* ordered Sc₀.₄In₀.₄Ga₀.₂N (R-3m, no. 166): DFT-PBEsol lowest optical phonon at the zone centre (negative if imaginary) 77.96 cm⁻¹, mean electronic relative permittivity 9.390, long-wavelength refractive index (mean over directions) 3.064, birefringence (extraordinary less ordinary index) -0.063
* CuGaSiSe₄ (I-4, no. 82): PET-MAD-S 1.6 (machine-learned potential) lowest optical phonon at the zone centre (negative if imaginary) 72.16 cm⁻¹, mean lattice thermal conductivity at 300 K 6.821 W/(m K), lattice thermal conductivity across the c axis at 300 K 6.261 W/(m K), lattice thermal conductivity along the c axis at 300 K 7.941 W/(m K), mean lattice thermal conductivity at 300 K with a single isotope of each element 6.931 W/(m K)
* Zn₂Si (Fm-3m, no. 225), -1% biaxial strain in the (001) plane: DFT (LDA) lowest optical phonon at the zone centre (negative if imaginary) 134.0 cm⁻¹
* K₃Ta₂BiO₉ (P-3m1, no. 164), +1.5% biaxial strain in the (0001) plane: DFT-PBEsol lowest optical phonon at the zone centre (negative if imaginary) 123.9 cm⁻¹